Simulation summary

orthorhombic Al5Ge (aluminum germanide) [Cmmm, #65]
functional: PET-MAD-S 1.6 (machine-learned potential)
V/N: 16.3 Å^3/atom

rhombohedral Hf2V3Cu intermetallic [R-3m, #166]
functional: r2SCAN
V/N: 15.8 Å^3/atom

trigonal Cu2CrO2 (copper chromium oxide) [P-3m1, #164]
functional: PBEsol
remark: not the ground state
V/N: 10.8 Å^3/atom

orthorhombic ZrMoNiSi3 (zirconium molybdenum nickel silicide) [Amm2, #38]
functional: MS-B86bl
V/N: 14.9 Å^3/atom